cubic SnTe was studied in BEEF-vdW, where its theoretical band gap Eg equals 0.24 eV. Experiment gives it a band gap of 0.18 eV (NaCl type, at L).